Simulation summary

At the r2SCAN level, an Au-for-Ru substitution in LaRuSi2 (P21/m, #11) (on 1 of 8 sublattice sites) shows a substitution energy of 1.01 eV. According to PBEsol, RhGa4 (P-421c) has a volume of 16.0 Å³/atom. At the HSE06 level, a neutral Ir vacancy (13-fold site) in TaIr3Al2 (P4/mmm) (24-atom cell, from the pure elements) (remark: doubtful: it includes the strain energy of another functional's geometry) shows a formation energy of 3.28 eV. At the PBEsol level, the (100) surface of Ga5NP4 (Imm2) (5.6 Å film) shows an electron affinity of 4.85 eV. According to r2SCAN+SOC, neutral antisite Mo on the Ru sublattice (8-fold site) in Mo2Ru4CuAl (R-3m, #166) (32 atoms per supercell) has a density of states within about 0.4 eV of the Fermi level of 0.407 states/eV per atom. According to HSE06, Ta2Se3 (110) (P21/m, #11) (film 8.9 angstroms in thickness) has a computed band gap of 0.54 eV. According to r2SCAN+D3(BJ), Zn substituting for Al (site 2 of 4) in Al2TeSe (P3m1) (1 in 16) (remark: doubtful) has a substitution energy of 0.72 eV. According to MACE-MPA-0 (machine-learned potential), NiCuAg5Zn (Pmmm, #47) has a transverse speed of sound in a polycrystal of 1.763 km/s and an elastic Debye temperature of 234.8 K.